crystal, space group, method, result
SrCaSi, P4/nmm, r2SCAN, EFG Vzz (Sr) 1.05 ×10²¹ V/m²; (Vxx − Vyy)/Vzz at the Sr site 0.00; absolute value of eQV_zz/h at the strontium nucleus 7.77 MHz; highest-frequency Sr NQR line 1.29 MHz; EFG Vzz (Ca) 0.34 ×10²¹ V/m²; (Vxx − Vyy)/Vzz at the Ca site 0.00
tetragonal CaYPd6, "P4/mmm, #123", r2SCAN, average QTAIM charge of Ca 1.33 e; average QTAIM charge of Y 1.75 e; average QTAIM charge of Pd -0.51 e